Computed values

monoclinic (P21/c) ZrO2 with Sc on 12.5% of the cation sites and W on 6.25% of the cation sites, stress-free, one quasi-random Zr26Sc4W2O64 cell by r²SCAN (remark: not checked against measurements) => energy relative to the polar Pca21 phase -55.8 meV per formula unit
antipolar Pbca-Hf<sub>0.25</sub>Zr<sub>0.75</sub>O<sub>2</sub> with 6.25% of the host cations replaced by silicon, stress-free, one quasi-random Zr23Hf7Si2O64 cell by LDA (remark: not checked against measurements; a more distorted form of the stress-free polar phase is lower) => energy relative to the polar Pca21 phase 14.1 meV per formula unit
monoclinic (P21/c) ZrO2 with Ge on 3.12% of the cation sites and Ce on 3.12% of the cation sites, stress-free, one quasi-random Zr30GeCeO64 cell by LDA (remark: not checked against measurements) => energy relative to the polar Pca21 phase -29.3 meV per formula unit
monoclinic (P21/c) HfO2 with Sc on 3.12% of the cation sites and P on 3.12% of the cation sites, stress-free, one quasi-random Hf30ScPO64 cell by r²SCAN (remark: not checked against measurements) => energy relative to the polar Pca21 phase -61.3 meV per formula unit
Ca/W co-doped tetragonal Hf<sub>0.5</sub>Zr<sub>0.5</sub>O<sub>2</sub> (P42/nmc) with 3.12% Ca and 3.12% W on the cation sites, stress-free, one quasi-random Hf15Zr15CaWO64 cell by GGA-PBEsol (remark: the same calculation in r2SCAN+rVV10 missed its lab check) => energy relative to the polar Pca21 phase 33.7 meV per formula unit
tetragonal P42/nmc HfO<sub>2</sub> with Tb substituting 12.5% of the cation sites and charge-compensating vacancies on 3.12% of the O sites, stress-free, one quasi-random Hf28Tb4O62 cell by GGA-PBEsol (remark: the same calculation in r2SCAN+rVV10 missed its lab check; the tetragonal cell is distorted, and is tetragonal only on average) => energy relative to the polar Pca21 phase -11.7 meV per formula unit
monoclinic (P21/c) ZrO2 with La on 6.25% of the cation sites, compensating vacancies on 1.56% of the O sites and uncompensated vacancies on 3.12% of the O sites, stress-free, one quasi-random Zr30La2O61 cell by HSE06 on r2SCAN+rVV10 geometries (remark: not checked against measurements) => energy relative to the polar Pca21 phase -30.9 meV per formula unit
Al,V co-doped antipolar orthorhombic Pbca HfO<sub>2</sub> with 6.25% Al and 6.25% V on the cation sites, stress-free, one quasi-random Hf28Al2V2O64 cell by r2SCAN+rVV10 (remark: not checked against measurements) => energy relative to the polar Pca21 phase 10.8 meV per formula unit